formula & case & functional & remark & thermodynamically stable charge state with E$_{F}$ at the valence band maximum of amorphous ZrO$_{2}$ [e] & stable charge state with the Fermi level at the conduction band minimum of a-ZrO$_{2}$ [e] \\
\hline
O-vacancy defect with NH added, near the a-ZrO$_{2}$/a-Al$_{2}$O$_{3}$ heterointerface & in the amorphous Al$_{2}$O$_{3}$, 0.1 Å away from interface 1 & TASK & one site in one model; shallow levels aren't counted & 2 & 0.00 \\
near-interfacial V_O in an amorphous ZrO$_{2}$/SiO$_{2}$ bilayer, both layers amorphous & layer: amorphous SiO$_{2}$, distance from interface 2: 1.4 Å, bonded atoms: 2 Si + 1 Zr & hybrid DFT (HSE06) & one site in one model; shallow levels aren't counted & 2 & 0.00 \\